Relaxed structures from a DFT study of interstitial Be at the As core of the 90° Shockley partial in BAs (F-43m)

They can include metastable forms and reference structures, such as a clean host or a free molecule. Learned potentials proposed many of the starting structures, and made any amorphous part.

The defect in the dipole's cell (As288B288Be), relaxed in r2SCAN:
577
Lattice="16.5858 -16.6472 0.0114 18.557 16.6472 -0.0169 0 0 13.5337" pbc="T T T"
As 17.339 -14.203 0.023
B 19.249 -13.492 0.023
As 13.291 -11.445 0.014
As 19.158 -11.421 0.016
B 15.243 -10.738 0.016
B 21.073 -10.699 0.011
As 9.278 -8.69 0.011
As 15.204 -8.657 0.013
As 21.042 -8.646 0.009
B 17.161 -7.966 0.013
As 17.175 -5.891 0.014
As 22.984 -5.913 0.005
B 24.931 -5.259 0.018
B 7.257 -5.173 0.007
B 13.26 -5.179 0.008
B 19.136 -5.202 0.013
As 24.957 -3.213 0.03
As 30.66 -3.226 -0.002
As 7.192 -3.08 0.001
As 13.336 -3.091 0.01
As 19.208 -3.13 0.017
B 3.223 -2.429 0.023
B 15.348 -2.417 0.012
B 21.17 -2.442 0.016
As 21.306 -0.364 0.031
As 32.397 -0.379 -0.004
As 15.559 -0.342 0.026
B 23.259 0.305 0.019
B 1.01 0.357 0.037
B 17.539 0.351 0.013
As 17.778 2.423 0.013
As 23.68 2.362 0.002
As 30.012 2.366 0.019
As 6.494 2.491 0.005
As 12.059 2.554 0.024
B 25.784 2.987 0.03
B 19.766 3.12 0.012
B 31.95 3.127 0.006
B 13.995 3.178 0.009
As 25.831 5.119 0.003
As 14.073 5.228 0.007
As 19.879 5.194 0.008
B 27.832 5.826 -0.001
B 16.016 5.904 0.005
B 21.863 5.877 0.01
As 16.052 7.964 0.003
As 21.901 7.962 0.005
B 12.192 8.641 0.007
B 17.993 8.66 0.001
B 23.872 8.651 0.005
As 12.187 10.68 0.018
As 17.98 10.73 -0.001
As 23.86 10.749 0
B 14.112 11.373 -0.008
B 19.918 11.432 -0.001
As 19.847 13.508 0
B 15.96 14.177 -0.006
B 26.903 -2.6 0.067
As 3.004 -0.337 0.067
B 6.745 0.395 0.076
As 27.15 -0.61 0.326
B 11.599 0.571 0.297
B 9.948 0.566 0.992
As 9.325 2.543 1.525
B 10.279 -5.128 1.647
As 10.302 -3.009 1.589
As 29.522 -0.54 1.575
B 7.365 5.972 1.642
As 14.42 -14.214 1.71
B 16.344 -13.498 1.712
As 16.242 -11.427 1.707
As 22.043 -11.393 1.693
B 12.257 -10.788 1.703
B 18.177 -10.729 1.706
As 12.235 -8.676 1.697
As 18.138 -8.658 1.703
As 23.933 -8.644 1.678
B 8.288 -7.971 1.704
B 14.211 -7.972 1.705
B 20.079 -7.96 1.702
B 25.877 -7.999 1.693
As 25.874 -5.97 1.702
As 14.226 -5.877 1.707
As 20.091 -5.897 1.703
As 8.29 -5.843 1.693
B 27.809 -5.316 1.738
B 16.207 -5.196 1.708
B 22.04 -5.216 1.699
As 22.099 -3.151 1.702
As 4.249 -3.104 1.716
As 16.283 -3.116 1.714
B 29.711 -2.565 1.688
B 24.052 -2.489 1.714
B 6.204 -2.365 1.728
B 12.382 -2.355 1.684
B 18.268 -2.427 1.71
As 18.43 -0.351 1.722
As 24.176 -0.405 1.69
B 20.4 0.346 1.714
B 33.26 0.35 1.694
B 14.684 0.364 1.73
As 14.891 2.44 1.704
As 20.709 2.413 1.707
As 3.647 2.456 1.707
B 28.876 2.971 1.698
B 16.852 3.127 1.706
B 22.747 3.087 1.711
B 5.522 3.198 1.688
B 11.175 3.308 1.684
As 28.826 5.109 1.69
As 16.958 5.198 1.699
As 22.841 5.172 1.702
As 11.202 5.312 1.691
B 24.848 5.826 1.71
B 13.14 5.936 1.695
B 18.92 5.893 1.699
As 24.874 7.949 1.696
As 13.159 7.972 1.698
As 18.963 7.968 1.695
B 15.09 8.657 1.695
B 20.922 8.663 1.695
As 15.078 10.71 1.693
As 20.912 10.746 1.693
B 17 11.417 1.69
B 22.866 11.455 1.693
As 16.933 13.484 1.686
B 18.842 14.2 1.69
As 18.641 16.291 1.701
As 27.803 -3.288 1.77
As 12.722 -0.284 1.769
B 3.975 0.377 1.77
As 26.729 2.294 1.753
As 6.04 -0.265 1.868
B 26.157 0.272 1.88
As 9.843 -0.237 3.027
B 8.35 3.281 3.248
B 9.404 -2.3 3.29
As 32.31 -0.384 3.349
B 30.281 0.311 3.326
As 8.331 5.303 3.313
As 17.34 -14.203 3.404
B 19.249 -13.489 3.406
As 13.286 -11.45 3.394
As 19.156 -11.423 3.398
B 15.24 -10.743 3.396
B 21.074 -10.717 3.391
As 9.278 -8.688 3.393
As 15.204 -8.661 3.395
As 21.039 -8.662 3.391
B 11.248 -7.958 3.384
B 17.162 -7.969 3.395
B 22.97 -7.977 3.377
As 17.178 -5.893 3.396
As 22.971 -5.938 3.387
As 11.255 -5.838 3.368
B 24.912 -5.312 3.387
B 13.249 -5.162 3.399
B 19.138 -5.202 3.395
B 7.309 -5.114 3.395
As 24.923 -3.293 3.393
As 30.647 -3.207 3.401
As 13.303 -3.066 3.41
As 19.214 -3.131 3.396
As 7.3 -2.975 3.391
B 3.205 -2.433 3.399
B 15.33 -2.409 3.41
B 21.177 -2.444 3.394
As 21.325 -0.368 3.39
As 2.983 -0.34 3.416
B 23.285 0.301 3.371
B 1.008 0.358 3.395
B 11.784 0.396 3.444
B 17.528 0.353 3.429
As 17.779 2.426 3.402
As 23.698 2.361 3.417
As 29.978 2.38 3.374
As 12.021 2.483 3.372
As 6.471 2.559 3.394
B 13.969 3.142 3.392
B 19.769 3.122 3.398
B 31.935 3.118 3.376
As 25.837 5.122 3.421
As 14.06 5.207 3.386
As 19.883 5.199 3.391
B 27.836 5.832 3.389
B 16.007 5.891 3.389
B 21.868 5.884 3.391
B 10.25 5.972 3.375
As 10.252 7.996 3.385
As 16.046 7.955 3.385
As 21.91 7.974 3.386
B 12.196 8.638 3.392
B 17.988 8.655 3.386
B 23.887 8.671 3.384
As 12.192 10.67 3.406
As 17.976 10.726 3.382
As 23.888 10.783 3.38
B 14.106 11.386 3.388
B 19.912 11.427 3.382
As 19.837 13.502 3.38
B 15.95 14.181 3.372
B 26.826 -2.598 3.471
As 15.53 -0.334 3.452
B 25.803 3.002 3.454
As 26.523 -0.595 3.73
B 6.928 0.564 3.693
B 8.57 0.559 4.402
As 9.188 2.524 4.927
As 10.289 -3.008 5.04
As 24.226 -0.555 4.951
As 29.499 -0.412 5.047
B 7.372 5.959 5.03
As 14.402 -14.219 5.089
B 16.334 -13.506 5.094
As 16.236 -11.432 5.091
As 22.04 -11.385 5.091
B 12.282 -10.752 5.085
B 18.173 -10.734 5.09
As 12.252 -8.657 5.077
As 18.134 -8.663 5.088
As 23.936 -8.648 5.065
B 8.287 -7.972 5.086
B 14.221 -7.962 5.085
B 20.074 -7.969 5.083
B 25.874 -7.982 5.084
As 25.873 -5.952 5.092
As 14.236 -5.874 5.084
As 20.085 -5.908 5.086
As 8.29 -5.848 5.083
B 27.812 -5.307 5.105
B 16.216 -5.194 5.087
B 22.03 -5.236 5.079
B 10.273 -5.129 5.065
As 27.801 -3.277 5.126
As 22.079 -3.186 5.083
As 4.229 -3.122 5.082
As 16.299 -3.118 5.091
B 24.023 -2.57 5.075
B 29.666 -2.505 5.076
B 6.163 -2.37 5.08
B 18.286 -2.425 5.09
B 12.333 -2.349 5.122
As 18.477 -0.351 5.102
B 20.457 0.348 5.088
B 33.236 0.346 5.057
B 3.855 0.374 5.12
As 26.982 2.345 5.13
As 14.874 2.44 5.095
As 20.717 2.419 5.089
As 3.643 2.463 5.088
B 16.845 3.124 5.089
B 22.737 3.098 5.087
B 28.955 3.082 5.086
B 5.525 3.217 5.09
B 11.125 3.18 5.059
As 11.173 5.239 5.062
As 16.955 5.198 5.083
As 22.84 5.181 5.083
As 28.879 5.169 5.076
B 13.119 5.899 5.077
B 18.919 5.891 5.082
B 24.84 5.857 5.088
As 13.148 7.946 5.079
As 18.962 7.965 5.078
As 24.869 7.963 5.079
B 15.085 8.64 5.075
B 20.92 8.658 5.077
As 15.077 10.695 5.073
As 20.907 10.739 5.073
B 16.997 11.417 5.072
B 22.859 11.442 5.071
As 16.931 13.489 5.068
B 18.846 14.201 5.07
As 18.645 16.291 5.063
As 5.804 -0.286 5.171
As 12.486 -0.259 5.246
B 27.533 0.303 5.235
B 14.561 0.371 5.153
As 8.677 -0.266 6.405
As 11.27 -5.858 6.75
B 9.136 -2.329 6.664
As 21.418 -0.374 6.743
B 23.465 0.306 6.733
B 30.408 0.296 6.728
As 23.741 2.373 6.747
B 8.347 3.26 6.66
As 8.321 5.288 6.717
As 17.339 -14.203 6.788
B 19.248 -13.492 6.789
As 13.289 -11.445 6.78
As 19.158 -11.42 6.782
B 15.242 -10.738 6.783
B 21.074 -10.699 6.778
As 9.282 -8.683 6.779
As 15.205 -8.656 6.78
As 21.043 -8.645 6.776
B 11.255 -7.967 6.766
B 17.163 -7.965 6.78
B 22.979 -7.958 6.76
As 17.179 -5.888 6.781
As 22.988 -5.91 6.772
B 24.933 -5.255 6.784
B 7.258 -5.173 6.774
B 13.262 -5.177 6.775
B 19.143 -5.2 6.779
As 24.965 -3.207 6.792
As 30.649 -3.219 6.754
As 7.192 -3.079 6.768
As 13.338 -3.09 6.778
As 19.223 -3.126 6.782
B 26.91 -2.589 6.833
B 3.222 -2.429 6.788
B 15.351 -2.416 6.78
B 21.195 -2.444 6.775
As 32.361 -0.377 6.755
As 3.002 -0.338 6.828
As 15.563 -0.341 6.795
B 1.005 0.357 6.797
B 6.746 0.395 6.843
B 17.547 0.352 6.78
As 17.782 2.424 6.78
As 30 2.368 6.775
As 6.493 2.49 6.772
As 12.058 2.555 6.792
B 25.815 3.021 6.77
B 19.771 3.12 6.777
B 31.942 3.124 6.773
B 13.993 3.179 6.778
As 25.844 5.134 6.765
As 14.072 5.228 6.774
As 19.881 5.195 6.774
B 27.839 5.84 6.765
B 16.014 5.905 6.772
B 21.865 5.877 6.774
B 10.247 5.952 6.752
As 10.25 7.983 6.759
As 16.051 7.965 6.77
As 21.902 7.963 6.771
B 12.194 8.631 6.768
B 17.992 8.662 6.768
B 23.872 8.654 6.771
As 12.19 10.663 6.775
As 17.979 10.731 6.765
As 23.86 10.751 6.766
B 14.108 11.376 6.755
B 19.917 11.433 6.765
As 19.845 13.508 6.765
B 15.95 14.18 6.755
As 27.187 -0.581 7.042
B 11.597 0.571 7.066
B 9.947 0.566 7.761
As 9.324 2.543 8.293
As 23.932 -8.642 8.446
B 10.28 -5.127 8.415
As 10.303 -3.008 8.356
As 29.497 -0.55 8.355
B 20.471 0.343 8.449
B 33.263 0.348 8.444
B 7.364 5.974 8.41
As 16.93 13.486 8.448
As 14.421 -14.215 8.472
B 16.345 -13.498 8.478
As 16.243 -11.426 8.473
As 22.043 -11.392 8.46
B 12.259 -10.786 8.471
B 18.178 -10.727 8.473
As 12.237 -8.674 8.464
As 18.141 -8.655 8.471
B 8.29 -7.968 8.471
B 14.212 -7.97 8.473
B 20.083 -7.956 8.469
B 25.872 -7.992 8.463
As 25.872 -5.962 8.473
As 14.229 -5.876 8.474
As 20.099 -5.891 8.471
As 8.291 -5.841 8.461
B 27.815 -5.343 8.487
B 16.211 -5.194 8.474
B 22.05 -5.207 8.466
As 27.822 -3.333 8.508
As 4.248 -3.104 8.482
As 16.291 -3.114 8.479
As 22.12 -3.139 8.472
B 29.71 -2.579 8.455
B 24.077 -2.474 8.481
B 6.203 -2.365 8.494
B 12.383 -2.355 8.45
B 18.281 -2.426 8.473
As 18.47 -0.352 8.467
As 24.257 -0.398 8.481
As 12.722 -0.283 8.535
B 3.972 0.378 8.534
B 14.684 0.365 8.495
As 26.737 2.32 8.492
As 14.891 2.441 8.47
As 20.731 2.413 8.461
As 3.646 2.457 8.473
B 28.878 2.973 8.461
B 16.853 3.127 8.47
B 22.766 3.08 8.458
B 5.522 3.198 8.455
B 11.174 3.309 8.452
As 28.831 5.112 8.456
As 16.958 5.199 8.464
As 22.849 5.169 8.461
As 11.201 5.312 8.459
B 24.851 5.836 8.467
B 13.139 5.937 8.463
B 18.92 5.893 8.464
As 13.159 7.972 8.465
As 18.963 7.968 8.461
As 24.874 7.955 8.462
B 15.09 8.657 8.46
B 20.922 8.663 8.46
As 15.077 10.711 8.456
As 20.911 10.746 8.459
B 16.999 11.419 8.455
B 22.866 11.455 8.459
B 18.84 14.2 8.453
As 18.639 16.292 8.458
As 6.039 -0.266 8.633
B 26.202 0.301 8.566
As 9.842 -0.238 9.794
B 8.349 3.282 10.015
B 22.976 -7.963 10.145
As 11.256 -5.838 10.135
B 9.404 -2.3 10.056
As 32.349 -0.379 10.116
B 30.357 0.298 10.079
As 29.994 2.365 10.13
As 12.021 2.483 10.139
B 31.943 3.118 10.141
As 8.331 5.304 10.08
B 10.25 5.975 10.142
As 21.91 7.971 10.15
As 17.976 10.726 10.148
As 23.887 10.783 10.147
B 19.912 11.428 10.148
As 19.836 13.503 10.145
B 15.958 14.18 10.14
As 17.342 -14.202 10.17
B 19.25 -13.487 10.173
As 13.289 -11.451 10.16
As 19.158 -11.42 10.165
B 15.242 -10.742 10.163
B 21.077 -10.712 10.158
As 9.279 -8.688 10.161
As 15.206 -8.661 10.162
As 21.044 -8.654 10.158
B 11.249 -7.959 10.151
B 17.164 -7.967 10.162
As 17.181 -5.891 10.162
As 22.983 -5.918 10.157
B 24.923 -5.267 10.163
B 13.25 -5.162 10.165
B 19.142 -5.198 10.161
B 7.309 -5.113 10.162
As 24.957 -3.226 10.174
As 30.658 -3.212 10.16
As 13.305 -3.066 10.175
As 19.222 -3.126 10.163
As 7.299 -2.975 10.158
B 26.89 -2.617 10.198
B 3.204 -2.433 10.165
B 15.334 -2.409 10.173
B 21.187 -2.438 10.16
As 27.07 -0.604 10.167
As 21.347 -0.362 10.152
As 2.982 -0.34 10.181
As 15.541 -0.335 10.208
B 23.308 0.311 10.152
B 1.009 0.358 10.157
B 11.784 0.396 10.21
B 17.545 0.353 10.179
As 17.785 2.425 10.161
As 23.694 2.369 10.18
As 6.471 2.56 10.161
B 25.786 3.015 10.186
B 13.97 3.143 10.159
B 19.776 3.117 10.155
As 25.833 5.133 10.18
As 14.06 5.209 10.154
As 19.885 5.196 10.153
B 27.836 5.829 10.153
B 16.008 5.892 10.155
B 21.871 5.88 10.152
As 10.251 7.999 10.152
As 16.046 7.956 10.151
B 12.197 8.639 10.161
B 17.988 8.655 10.152
B 23.887 8.671 10.151
As 12.194 10.67 10.17
B 14.11 11.381 10.154
B 6.926 0.565 10.46
B 8.569 0.559 11.168
As 9.188 2.525 11.693
As 12.249 -8.662 11.843
As 23.938 -8.643 11.831
As 8.289 -5.85 11.85
B 22.029 -5.228 11.85
B 10.273 -5.13 11.832
As 4.228 -3.122 11.85
As 10.29 -3.009 11.807
B 29.694 -2.525 11.849
B 6.162 -2.369 11.848
As 29.633 -0.432 11.832
B 33.264 0.345 11.826
B 28.983 3.056 11.848
B 11.125 3.18 11.826
As 11.174 5.239 11.829
As 16.957 5.196 11.848
As 28.874 5.156 11.843
B 13.119 5.902 11.846
B 18.921 5.888 11.846
B 7.373 5.962 11.796
As 13.147 7.951 11.849
As 18.962 7.963 11.843
As 24.868 7.96 11.847
B 15.086 8.639 11.843
B 20.92 8.656 11.843
As 15.079 10.693 11.839
As 20.907 10.738 11.839
B 16.999 11.416 11.839
B 22.858 11.442 11.839
As 16.937 13.487 11.835
B 18.849 14.2 11.839
As 18.66 16.294 11.837
As 14.409 -14.219 11.856
B 16.339 -13.504 11.861
As 16.239 -11.431 11.858
As 22.041 -11.383 11.858
B 12.282 -10.761 11.852
B 18.175 -10.732 11.857
As 18.136 -8.661 11.855
B 8.286 -7.974 11.853
B 14.219 -7.965 11.851
B 20.076 -7.965 11.851
B 25.875 -7.975 11.85
As 14.234 -5.877 11.85
As 20.086 -5.905 11.854
As 25.876 -5.941 11.858
B 27.817 -5.3 11.873
B 16.215 -5.195 11.853
As 27.817 -3.269 11.89
As 22.082 -3.177 11.858
As 16.297 -3.118 11.855
B 24.022 -2.539 11.865
B 18.283 -2.426 11.854
B 12.334 -2.35 11.888
As 24.065 -0.501 11.875
As 18.469 -0.35 11.86
As 5.803 -0.286 11.939
B 20.44 0.348 11.852
B 27.745 0.285 11.901
B 3.853 0.374 11.887
B 14.567 0.371 11.914
As 14.876 2.439 11.859
As 20.709 2.418 11.853
As 26.95 2.378 11.873
As 3.643 2.463 11.855
B 16.848 3.122 11.851
B 22.726 3.102 11.854
B 5.525 3.218 11.857
As 22.835 5.181 11.85
B 24.835 5.851 11.856
As 12.489 -0.26 12.009
Be 26 0.137 11.993
As 8.676 -0.266 13.171
B 9.136 -2.33 13.431
B 8.347 3.261 13.426
B 11.252 -7.972 13.533
B 22.978 -7.959 13.527
As 11.268 -5.861 13.516
B 30.459 0.305 13.526
As 8.322 5.288 13.482
B 10.249 5.952 13.516
As 10.251 7.984 13.523
